## Al (Fm-3m), (401) surface, unreconstructed, vicinal to (100)
RPBE on rescaled PBEsol geometries results
remark: not checked against measurements
work function: 4.16 eV
experiment: Al (Fm-3m): work function 4.08 eV (approximate, electrode metal)